* monoclinic HfO2(001) after amination, with bridge-bonded NH2 at 3.8 nm⁻² and bridge-bonded OH at 3.8 nm⁻², surface Hf atom (bonded to 5 O and N, and to Cl of the adsorbate; 1.2 Å below the adsorbate-free surface's top heavy atom) beside the adsorbed product of the step N-H* + HfCl4 → N-HfCl3* + HCl, adsorption density 0.95 nm⁻²: r²SCAN on r²SCAN+rVV10 geometries (remark: the surface is metastable, as it has a lower form; the product may have lower forms) ground-state Bader charge of Hf 2.57 e, final-state Bader charge of Hf, including the core-hole charge 2.69 e